Q: What does CCSD(T)//ωB97X-D3(BJ) give for gaseous MoOCl4 (name: tetrachlorooxomolybdenum) (remark: not checked against measurements)?
A: The IP_vert is 10.90 eV, the IE_ad is 10.20 eV, the vertical first electron affinity is 4.15 eV, the adiabatic electron affinity E_ea is 4.45 eV and the VDE of the anion is 4.55 eV.

Task: estimate the r2SCAN+rVV10 result for Zr(NMe2)4 adsorbed on bare NiSi(010), in the setting Pnma, whose b is the shortest axis (coverage 0.44 per nm², intact) (remark: partly dissociated, with a bond stretched by over 18%; the thin slab distorts; the surface is metastable, as it has a lower form).
Answer: deformation energy of the surface 0.25 eV, E_def(adsorbate) 3.29 eV, adsorbate-surface interaction energy E_int at the adsorbed geometry -7.42 eV and nonlocal dispersion contribution to the adsorption energy -1.15 eV

Q: What does PBEsol + Boltzmann transport with a constant mean free path give for Au3In2 [P-3m1] (r2SCAN structure) (remark: the same calculation in r2SCAN missed its lab check; the lattice has imaginary phonons at 295 K in one or more functionals)?
A: The effective carrier density derived from the magnitude of the averaged Hall coefficient at 295 K is 9.74 ×10²² cm⁻³ and the 295 K Hall mobility per nm of MFP is 0.515 cm2/V·s.

Task: estimate the r2SCAN result for S on N's site next to interstitial N in wurtzite GaN [P63mc] (charge 0) (remark: such values missed their lab check, which had only other elements).
Answer: initial-state Ga 2p core-level shift ΔE_B with respect to the perfect crystal for the atom at 2.1 Å from the defect centre 0.35 eV, initial-state Ga 2p core-level shift ΔE_B with respect to the perfect crystal for the atom at 2.2 Å from the defect centre 0.37 eV, Ga 2p binding-energy shift from the defect-free crystal in the initial-state approximation (average of 2 atoms 2.7 Å from the defect center) -0.10 eV and Ga 2p binding-energy shift from the defect-free crystal in the initial-state approximation (average of 2 atoms 3.2 Å from the defect center) 0.06 eV

Q: What does RPBE//r2SCAN+rVV10 give for the reaction pyridine → C5H4N* + H* (by C-H scission) on clean (111) facet of Cu (0.88 nm² cell) (remark: r2SCAN+rVV10 missed its lab check on barriers)?
A: The transition-state energy relative to the adsorbed state is 1.44 eV and the transition-state energy relative to the separated reactants is 1.45 eV.

Q: What does r2SCAN give for nitrogen vacancy (V_N) in the vicinity of the Si3N4/Si(111) interface (3.6 Å into the amorphous Si3N4 from interface 2, at a site bonded to 3 Si) (remark: one site in one model; shallow levels aren't counted; includes a wider rearrangement of the stack; its rebonding leaves an atom further out short of a bond)?
A: The stable charge q for E_V ≤ E_F ≤ E_C of Si is 1 e.

Task: estimate the rev-vdW-DF2 result for an ordered monolayer of the silanetriol C12H28O3Si (O-H* + R-Si(OH)3 → O-Si(OH)2R* + H2O, R = dodecyl) on 4H-SiC(0001), with one OH on each top Si atom (4.07 molecules per nm², 1 per cell) (remark: not checked against measurements; on the hexagonally stacked one of this polytype's two terraces; the silanes aren't cross-linked).
Answer: reaction energy per molecule relative to the uncoated surface and gas-phase molecules (negative = favorable) -1.33 eV and energy change per unit area on reaction of the gas with the uncoated surface (negative if energy is released) -5.4 eV/nm²

Task: estimate the HSE06 ΔSCF on r2SCAN geometries result for an O atom (neighbours In at 2.12 Å (which has 6 O), In at 2.16 Å (5 O), In at 2.20 Å (7 O), In at 2.27 Å (6 O)) in amorphous indium gallium oxide with an atomic In:Ga ratio of 2:1 (defect-free, quenched sample 2) (remark: not checked against measurements; a learned potential made the glass).
Answer: O 1s core-level binding energy shift relative to the O average in the defect-free film -0.69 eV

Q: What does HSE06-D3(BJ)//r2SCAN+rVV10 give for the reaction Hf(MeCp)2Me(OMe) → Hf(MeCp)2(OMe)* + Me* (Hf(MeCp)2Me(OMe) = methoxo(methyl)bis(methylcyclopentadienyl)hafnium) on monoclinic ZrO2(-111), hydroxylated (4.5 bridging OH per nm²) (1.33 nm² cell) (remark: r2SCAN+rVV10 missed its lab check on barriers)?
A: The transition-state energy relative to the separated reactants is -0.80 eV.

Q: What does r2SCAN+rVV10 give for zinc-doped Hf0.5Zr0.5O2 in the polar Pca2_1 phase, Zn on 3.12% of cation sites with compensating V_O on 1.56% of O sites ((111) film at -2% biaxial strain, one quasi-random Zr16Hf15ZnO63 cell, single domain, axis 1 the long one and 3 along the polarization as counted from fluorite) (remark: not checked against measurements)?
A: The piezoelectric modulus d33,f of a laterally clamped film along the surface normal is -3.50 pm/V.

Q: What does LAK with a full core hole on r2SCAN geometries give for an O atom (neighbours Ga at 1.82 Å (which has 4 O), In at 2.14 Å (5 O), In at 2.20 Å (6 O)) in amorphous InGaZnO4 cooled from the melt at 270 K/ps (defect-free, quenched sample 4, 1 eV broadening, energy scale calibrated to ZnO's measured peak) (remark: not checked against measurements; a learned potential made the glass)?
A: The O K-edge absorption cross section at the 1st of 4 peaks is 0.83 Mb, the peak absorption cross section at the oxygen K edge (2nd peak out of 4) is 0.69 Mb, the O K-edge NEXAFS cross section at the 3rd of 4 maxima is 0.82 Mb and the photoabsorption cross-section σ at O K-edge peak 4 of 4 is 0.40 Mb.

Task: estimate the rev-vdW-DF2 result for Ru(tmm)(CO)3 adsorbed on Ru(0001) (tmm: trimethylenemethane) (remark: this method missed its lab check; some starts fell apart, so it may be short-lived).
Answer: adsorption energy, with more negative values meaning stronger binding -3.40 eV and E_f (vs. Ru(s), CH4(g), H2O(g), H2(g)) 6.87 eV

Q: What does r2SCAN+rVV10 give for a free-standing (101) slab of polar orthorhombic (Pca21) HfO2 with 8 cation layers (polar axis c, with 1 × (NH2⁻ added on the positive face and H⁺ added on the negative face) per 36 Å² cell) (remark: not checked against measurements)?
A: The longitudinal surface stress along the 5.01 Å edge of the surface cell (negative if compressive) is 0.12 N/m, the diagonal component of the surface stress tensor perpendicular to the 5.01 Å lattice vector (tension taken as positive) is 5.16 N/m and the magnitude of the surface shear stress along the 5.01 Å cell edge is 1.20 N/m.

Task: estimate the r2SCAN+rVV10 result for an F atom (bonded to 3 Mo of the surface; one of 2 alike) of reacted XeF2 (split into Xe (with no bond to the surface) and 2 × F (on Mo)) on Mo(110)-(2×1)-O (θ = 1/2, 3-fold hollow sites) (coverage 0.89 per nm²) (remark: other products may be lower).
Answer: shortest F(adsorbate)–Mo(surface) bond length 2.10 angstrom, length of the longest bond from fluorine to surface molybdenum 2.36 angstrom and height above the topmost non-hydrogen atom of the adsorbate-free surface 0.3 angstrom

Task: estimate the RPBE-D3//r2SCAN+rVV10 result for Ta(NMe2)5 adsorbed on Si(100)-(2×1), with one F on each dimer atom (coverage 0.85 per nm², intact) (remark: not checked against measurements; at best metastable, as a reacted form is lower in r2SCAN+rVV10).
Answer: E_ad (negative values indicate attraction to the surface) -0.50 eV

Q: What does r2SCAN give for the V_Al–C complex in TiAl (titanium monoaluminide) [P4/mmm] (C next to 4 Ti and 1 Al, including the vacancy's formation, C taken from CH4 with release of H2, removed Al referred to the pure element) (remark: not checked against measurements; run without spin, though r2SCAN would give the crystal moments)?
A: The E_sol (no ZPE) is 3.43 eV and the zero-point-corrected energy of solution ΔE_sol is 2.87 eV.